{"compound": "α-quartz SiO2(0001) with a geminal silanol density of 9.7 nm⁻²", "system": "surface O atom (bonded to Si, and to Sn of the adsorbate; accepting an H bond from O; 0.1 Å above the adsorbate-free surface's top heavy atom) beside reacted Sn(NMe2)4 (turned into C8H26N4Sn (with H2 from the slab, on O)), coverage 0.70 per nm²", "method": "r2SCAN ΔSCF on r2SCAN+rVV10 geometries", "remark": "its lab check passed, but had no case like this; other products may be lower", "core-level O 1s binding energy (from the vacuum level of the adsorbate-free surface, calibrated to one measured line) [eV]": 537.22, "core-level O 1s binding-energy shift (relative to the substrate's own line) [eV]": -0.78, "initial-state part of the O 1s shift (relative to the substrate's own line) [eV]": -0.02, "final-state (screening) part of the O 1s shift (relative to the substrate's own line) [eV]": -0.76}
{"compound": "elementary step NCCN* → 2CN* on the Ru(0001) surface", "method": "harmonic transition-state theory on RPBE//rev-vdW-DF2", "log10 of the forward rate constant in s⁻¹ (200 °C)": 4.6, "log10 of the forward rate constant in s⁻¹ (300 °C)": 6.0, "log10 of the forward rate constant in s⁻¹ (400 °C)": 7.0, "log10 of the backward rate constant in s⁻¹ (300 °C, per site at unit coverages)": -2.3}
{"compound": "gas-phase dissociative electron attachment e⁻ + RhMe → Rh⁻ + CH3", "method": "PBE0-D3(BJ)//ωB97X-D3(BJ)", "remark": "not checked against measurements; a ground state's spin is unsure; an atom's spin-orbit lowering may be too small", "thermochemical threshold energy at 0 K [eV]": 1.42}
{"compound": "a-InGaZnO4", "system": "Ga atom (with a share of the trapped electrons; neighbours O at 1.90, 1.95 and 2.03 Å; nearest metal Zn at 2.57 Å; 1.79 Å from the defect) at an O vacancy holding one H (charge -1; as H on metal; the missing O was bonded to 2 Ga and 1 Zn; nearest metals Zn at 1.6 Å, Ga at 1.8 Å, Ga at 1.9 Å, Zn at 3.2 Å and In at 3.3 Å)", "method": "HSE06 ΔSCF on r2SCAN geometries", "remark": "not checked against measurements; a learned potential made the glass; it may ionize in a larger cell; metals trap two of the electrons, and in HSE06 such forms are almost never as stable as charge +1; without the cell's charged background, about 0.2 eV higher per unit of positive charge", "core-level Ga 2p binding-energy shift (relative to its element's mean in the defect-free film) [eV]": -0.63}
{"compound": "HfPtSi", "space_group": "Pnma, #62", "system": "r2SCAN structure, axes b < a < c", "method": "HSE06 + Boltzmann transport with a constant mean free path", "remark": "the same calculation in r2SCAN missed its lab check; its Fermi surface is small, so slight doping could change this greatly; the mean Hall coefficient's sign depends on the scattering that is assumed", "ordinary weak-field Hall coefficient at 295 K (negative if electron-like) (field along a) [×10⁻¹⁰ m³/C]": -82.4, "ordinary weak-field Hall coefficient at 295 K (negative if electron-like) (field along b) [×10⁻¹⁰ m³/C]": 84.4, "ordinary weak-field Hall coefficient at 295 K (negative if electron-like) (field along c) [×10⁻¹⁰ m³/C]": 104, "ordinary weak-field Hall coefficient at 295 K (negative if electron-like) (averaged over directions) [×10⁻¹⁰ m³/C]": 35.2}
{"compound": "bare Cu(111) slab", "system": "reaction HfCp2Cl2 → Hf(C5H5)2Cl* + Cl* (HfCp2Cl2 = dichlorobis(cyclopentadienyl)hafnium) at a full inhibitor layer of butanethiol (bound by BuSH → C4H9S* + ½ H2; 6.1 per nm²), less one molecule per cell,, 1.48 nm² cell, gas at 10 Pa", "method": "transition-state theory on rev-vdW-DF2//r2SCAN+rVV10", "remark": "not checked against measurements; a surface atom is drawn up, over an unknown barrier; an unconfirmed saddle; its electronic state is in doubt; the inhibitors move aside, over an unknown barrier; with estimated vibrations", "Arrhenius activation energy of the reaction from the adsorbed state (250 °C) [eV]": 2.42, "log10 of the rate constant of the reaction from the adsorbed state in s⁻¹ (250 °C)": -10.7, "log10 of the forward rate per site in s⁻¹, ignoring the reverse reaction (250 °C)": -20.2}
{"compound": "amorphous Si3N4, surface groups: 4.3 NH2/nm² + 4.3 NH/nm²", "system": "RuO4 adsorbed on a full inhibitor layer of butanoic acid (bound by nPrCOOH + NH2* → C4H7O2* + NH3; 4.3 per nm²), less one molecule per cell,, 1.16 nm² cell", "method": "transition-state theory on optB88-vdW//r2SCAN+rVV10", "remark": "not checked against measurements; one patch of a glass that a learned potential made; the slab has a lower form; with estimated vibrations", "Arrhenius activation energy of molecular desorption (250 °C) [eV]": 0.44, "log10 of the rate constant of molecular desorption in s⁻¹ (150 °C)": 10.2, "log10 of the rate constant of molecular desorption in s⁻¹ (250 °C)": 11.2, "log10 of the rate constant of molecular desorption in s⁻¹ (350 °C)": 11.9}
{"compound": "gas-phase dissociative electron attachment e⁻ + Zr(MeCp)Me(OMe) → Zr(MeCp)Me + OCH3⁻", "method": "ωB97M-V//ωB97X-D3(BJ)", "remark": "not checked against measurements", "thermochemical threshold energy at 0 K [eV]": 3.67}
{"compound": "Ga0.75Sc0.25N (wurtzite), Gd content 16.7% of cation sites", "system": "stress-free, one quasi-random Ga28Sc12Gd8N48 cell, uniform polarization reversal through the layered hexagonal structure", "method": "PBEsol", "spontaneous polarization (half the charge switched along c) [μC/cm²]": 104.4}
{"compound": "a-HfO2 with an OH site density of 6.7 sites/nm²", "system": "reaction O-[C3H9Si]* + Hf(NEtMe)4 → O-Hf(NEtMe)3* + [C3H9Si]NEtMe (Hf(NEtMe)4 = tetrakis(ethylmethylamido)hafnium) at a full inhibitor layer of (dimethylamino)trimethylsilane (bound by SiMe3(NMe2) + H* → SiC3H9* + C2H7N; 2.5 per nm²), less one molecule per cell,, 1.19 nm² cell", "method": "ωB97M-V//r2SCAN+rVV10", "remark": "not checked against measurements; crowded by its periodic images; one patch of a glass that a learned potential made; other bonds change too", "activation barrier (from the adsorbed state) [eV]": 1.29}
{"compound": "transition state for O penetration into the Al-terminated Al3Ta(110) surface", "system": "1.4 O atoms/nm², between its most stable site on the surface and that up to 2.15 Å deep", "method": "rev-vdW-DF2", "largest displacement of a host atom [Å]": 0.67, "strain energy of the host lattice [eV]": 1.12}
{"compound": "AlN (wurtzite), Sc content 16.7% of cation sites", "system": "stress-free, one quasi-random Al40Sc8N48 cell, single domain", "method": "r2SCAN", "piezoelectric constant d33 [pm/V]": 9.9, "piezoelectric constant d31 [pm/V]": -3.8, "piezoelectric constant d15 [pm/V]": -2.4, "piezoelectric constant d33,f of a clamped film (along c) [pm/V]": 6.71}